Computed values

Calculations on tetragonal Cr2 O8 Pa1 Sr1 (No. 119) with r2SCAN+U yield a m_e* (∥ ab) of 31 m_e and an electron effective mass along c of 0.98 m_e.
With r2SCAN+rVV10, we obtain for Tl3Sc3PaS8 (R-3m) a m_e* (∥ ab) of 1.6 m_e and an electron effective mass along c of 1.4 m_e.
Calculations on triclinic F9 O3 V4 (No. 1) with r2SCAN+U yield an electron effective mass m_e* at 2° from a of 4.0 m_e.
With r2SCAN+U+rVV10, we obtain for triclinic LiV2F10·2H2O (No. 1) an electron effective mass m_e* at 7° from a of 35 m_e.
Calculations on monoclinic C6H6N2O4 (No. 7) with r2SCAN+rVV10 yield an electron effective mass m_e* at 2° from a of 8.7 m_e, an electron effective mass in a direction tilted 2 degrees from the perpendicular to the ab plane of 15 m_e and an electron effective mass along b of 23 m_e.
With DFT-r2SCAN, we obtain for triclinic Cu1 F6 Ir1 (No. 2) an electron effective mass m* along a direction tilted 17° from the reciprocal axis b* of 1.9 m_e, an electron effective mass in a direction tilted 40 degrees from the perpendicular to the ab plane of 14 m_e and an electron effective mass m_e* at 43° from a of 37 m_e.
With r2SCAN+U, we obtain for orthorhombic Ca1 O9 P2 V2 (No. 62) an electron effective mass along b of 15 m_e.
With r2SCAN+rVV10, we obtain for C20H34N6NiO4 (P-1) an effective electron mass at 23° to the [101] direction of 11 m_e and an effective electron mass at 7° to the [10−1] direction of 23 m_e.
Calculations on monoclinic Np1 O4 Ta1 (No. 13) with DFT-r2SCAN yield a m_e* at 10° from c of 1.4 m_e, a m_e* at 10° from the (100) plane normal of 3.2 m_e and an electron effective mass along b of 12 m_e.
Calculations on triclinic C13H10BrClN2PdS (No. 2) with r2SCAN+rVV10 yield an effective electron mass at 27° to the [10−1] direction of 9.4 m_e and an effective electron mass at 11° to the [1−11] direction of 30 m_e.
Calculations on monoclinic Ag1 Ge1 Nb1 O5 (No. 15) with DFT-r2SCAN yield an electron effective mass along c of 0.60 m_e, an electron effective mass along b of 2.0 m_e and an effective electron mass along a* of 2.6 m_e.
With r2SCAN+U, we obtain for monoclinic F9 Ni1 Sn3 (No. 9) an electron effective mass along c of 0.71 m_e, an effective electron mass along a* of 3.7 m_e and an electron effective mass along b of 6.3 m_e.